Q: What does PBEsol ΔSCF on r2SCAN geometries give for a defect pair of Be replacing Ga and S replacing O in monoclinic Ga$_2$O$_3$ (charge +1, on the Ga site with 4 O at 1.84 to 1.87 Å and the O site with 3 Ga at 1.84 to 1.94 Å, atom: O with 1 S at 1.71 Å and 2 Ga at 1.93 to 2.12 Å, 1.7 Å from the defect) (remark: such values missed their lab check)?
A: The core-level O 1s binding-energy shift (relative to the same site in the perfect crystal) is 1.88 eV and the core-level O 1s binding-energy shift (relative to the mean over O's sites in the perfect crystal) is 1.66 eV.

Task: estimate the r2SCAN ΔSCF on HSE06 geometries result for an O atom (bonded to 2 Si at 1.61 to 1.63 Å with an angle of 138°; 3.3 Å from the defect's centre; 1.4 Å into the amorphous SiO2 from the interface) at a Ge dangling bond (backed by two Si and one Ge) (charge 0; spin moment 1 μB; 0.9 Å into the Si0.25Ge0.75 from the interface) in a stack of SiO2 on relaxed Si0.25Ge0.75(001) (remark: atoms' shifts narrowly missed their lab check; one small model of the interface; the alloy is an ordered stand-in; the mean of any spin-split line).
Answer: core-level O 1s binding-energy shift (relative to the mean line inside the amorphous SiO2 without the defect) -0.70 eV

Q: What does HSE06 ΔSCF on r2SCAN geometries give for an O atom (neighbours Ga at 1.89 Å (which has 4 O), Ga at 1.92 Å (4 O), Zn at 2.10 Å (4 O); 1.84 Å from the defect) at an O vacancy holding one H (charge +1; as H on metal; the missing O was bonded to 2 Ga and 1 Zn; nearest metals Ga at 1.7 Å, Zn at 2.2 Å, Ga at 2.2 Å, Zn at 2.8 Å and Ga at 3.2 Å) in amorphous In-Ga-Zn oxide (In:Ga:Zn = 2:3:1) (remark: not checked against measurements; a learned potential made the glass; includes a lasting rearrangement of the glass; without the cell's charged background, about 0.2 eV higher per unit of positive charge)?
A: The core-level O 1s binding-energy shift (relative to its element's mean in the defect-free film) is 0.89 eV.

Q: What does LAK ΔSCF on r2SCAN geometries give for a hydroxyl's O at an O vacancy holding two H (charge +2) in non-crystalline Ga-Zn oxide of metal composition Ga:Zn = 1:2 (remark: a learned potential made the glass; without the cell's charged background, about 0.2 eV higher per unit of positive charge; some sites include a lasting rearrangement of the glass)?
A: The core-level O 1s binding-energy shift (relative to its element's mean in the defect-free film, mean over 7 sites) is 1.69 eV, the core-level O 1s binding-energy shift (relative to its element's mean in the defect-free film, lowest of 7 sites) is 0.94 eV and the core-level O 1s binding-energy shift (relative to its element's mean in the defect-free film, highest of 7 sites) is 2.28 eV.

Q: What does HSE06 ΔSCF on r2SCAN geometries give for an O atom (neighbours Ga at 1.79 Å (which has 4 O), Ga at 1.84 Å (4 O), Zn at 2.00 Å (5 O); 3.18 Å from the defect) at an O vacancy holding one H (charge +1; as H on metal; the missing O was bonded to 2 Ga and 1 Zn; nearest metals Ga at 1.8 Å, Zn at 2.1 Å, Ga at 2.8 Å, Zn at 2.9 Å and Ga at 3.2 Å) in amorphous Ga-Zn oxide (Ga:Zn = 1:1) (remark: not checked against measurements; a learned potential made the glass; without the cell's charged background, about 0.2 eV higher per unit of positive charge)?
A: The core-level O 1s binding-energy shift (relative to its element's mean in the defect-free film) is 0.57 eV.

Task: estimate the PBEsol ΔSCF on HSE06 geometries result for an O atom (bonded to 3 Al at 1.72 to 1.88 Å and 1 Zn at 2.08 Å; 2.4 Å from the defect's centre; 2.0 Å into the amorphous Al2O3 from the interface) at an O vacancy (charge +2; 0.1 Å into the amorphous Al2O3 from the interface) in a stack of non-crystalline Al$_2$O$_3$ layer over a non-crystalline InGaZn$_4$O$_7$ underlayer (remark: atoms' shifts narrowly missed their lab check; one small model of the interface; includes a wider rearrangement of the stack).
Answer: core-level O 1s binding-energy shift (relative to the mean line inside the amorphous Al2O3 without the defect) 0.77 eV, initial-state part of the O 1s shift (relative to the mean line inside the amorphous Al2O3 without the defect) 0.83 eV and final-state (screening) part of the O 1s shift (relative to the mean line inside the amorphous Al2O3 without the defect) -0.06 eV

Q: What does LAK ΔSCF on r2SCAN geometries give for an O atom (neighbours Ga at 1.85 Å (which has 4 O), Ga at 1.87 Å (4 O), In at 2.19 Å (6 O)) in amorphous In-Ga oxide (In:Ga = 1:5) (defect-free, quenched sample 5) (remark: not checked against measurements; a learned potential made the glass)?
A: The core-level O 1s binding-energy shift (relative to its element's mean in the defect-free film) is 0.12 eV.

Q: What does PBEsol ΔSCF on r2SCAN+rVV10 geometries give for an O atom (bonded to 3 Al of the surface) of reacted CO2 (split into O (on Al) and CO (on Al)) on clean Al(111) (coverage 0.91 per nm²) (remark: not checked against measurements; other products may be lower)?
A: The core-level O 1s binding-energy shift (relative to O bonded to C in gaseous CO2, after adding the adsorbate-free surface's work function) is -6.29 eV.

Task: estimate the HSE06 ΔSCF on r2SCAN geometries result for the O atom (of those within 4 Å) whose 1s level changes most at an O vacancy (charge 0) in non-crystalline In-Zn oxide of metal composition In:Zn = 5:1 (remark: not checked against measurements; a learned potential made the glass; most sites may ionize in a larger cell; some sites aren't minima in HSE06; some sites include a lasting rearrangement of the glass).
Answer: core-level O 1s binding-energy shift (relative to its element's mean in the defect-free film, mean over the 8 sites where it's bonded to 3 In and 1 Zn) 0.28 eV and core-level O 1s binding-energy shift (relative to its element's mean in the defect-free film, mean over the 4 sites where it's bonded to 4 In) 0.19 eV

Q: What does HSE06 ΔSCF on r2SCAN geometries give for an O atom (neighbours Zn at 1.94 Å (which has 4 O), Zn at 2.05 Å (4 O), In at 2.07 Å (5 O), Zn at 2.13 Å (4 O); 1.94 Å from the defect) at an O vacancy (charge +2; the missing O was bonded to 1 In, 1 Ga and 1 Zn; nearest metals Zn at 1.9 Å, In at 2.2 Å, Zn at 2.5 Å, Ga at 3.1 Å and Zn at 3.4 Å) in amorphous InGaZnO4 (cooled at 270 K/ps) (remark: not checked against measurements; a learned potential made the glass; includes a lasting rearrangement of the glass; without the cell's charged background, about 0.2 eV higher per unit of positive charge)?
A: The core-level O 1s binding-energy shift (relative to its element's mean in the defect-free film) is 0.18 eV.

Q: What does PBEsol ΔSCF on HSE06 geometries give for an O atom (bonded to 3 Al at 1.77 to 1.84 Å; 3.4 Å from the defect's centre; 4.7 Å into the amorphous Al2O3 from the other interface) at an O vacancy (charge +2; 5.1 Å into the amorphous Al2O3 from the interface) in a stack of amorphous HfO2 on amorphous Al2O3 (remark: atoms' shifts narrowly missed their lab check; one small model of the interface; includes a wider rearrangement of the stack)?
A: The core-level O 1s binding-energy shift (relative to the same atom without the defect) is 1.64 eV, the initial-state part of the O 1s shift (relative to the same atom without the defect) is 1.39 eV and the final-state (screening) part of the O 1s shift (relative to the same atom without the defect) is 0.25 eV.

Q: What does HSE06 ΔSCF give for an O atom (bonded to 3 Al at 1.77 to 1.88 Å; 2.4 Å from the defect's centre; 2.7 Å into the amorphous Al2O3 from the interface) at an O vacancy (charge +2; 3.3 Å into the amorphous Al2O3 from the interface) in a stack of non-crystalline Al$_2$O$_3$ layer over a non-crystalline In$_3$GaZn$_2$O$_8$ underlayer (remark: atoms' shifts narrowly missed their lab check; one small model of the interface; includes a wider rearrangement of the stack)?
A: The core-level O 1s binding-energy shift (relative to the same atom without the defect) is 1.02 eV.